Simulation summary

crystal, system, method, remark, result
clean (100) surface of TiN, "surface Ti atom (bonded to 5 N, and to N of the adsorbate; level with the adsorbate-free surface's top heavy atom) beside the adsorbed product of the step SiH3(NSi2H6) → SiH3* + NSi2H6*, areal coverage of 0.86 per square nanometer", RPBE ΔSCF on r2SCAN+rVV10 geometries, "its lab check passed, but had no case like this; the program warned about the relaxation's electronic state; the product may have lower forms", Ti 2p3/2 binding energy shift relative to the substrate peak 0.13 eV
bare (110)-oriented surface of rutile-structured TiO2, "Ti atom (in Cl3Ti; bonded to 3 Cl, and to 3 O of the surface) of the adsorbed product of the step TiCl4 → TiCl3* + Cl*, areal coverage of 0.87 per square nanometer", HSE06 ΔSCF on r2SCAN+rVV10 geometries, not checked against measurements; the product may have lower forms; less sure for a transition metal in a compound, titanium 2p3/2 core-electron binding energy shift (ΔCEBE) from Ti bonded to 4 Cl in gaseous TiCl4 -1.17 eV
"TiSi2(001) (Strukturbericht C54, clean surface)", "surface Ti atom (bonded to 8 Si, and to I of the adsorbate; level with the adsorbate-free surface's top heavy atom; one of 2 alike) beside intact adsorbed TiI4, areal coverage of 0.64 per square nanometer", RPBE ΔSCF on r2SCAN+rVV10 geometries, "its lab check passed, but had no case like this; the thin slab distorts; the surface is metastable, as it has a lower form; partly dissociated, with a bond stretched by over 18%", Ti 2p3/2 binding energy shift relative to the substrate peak 0.58 eV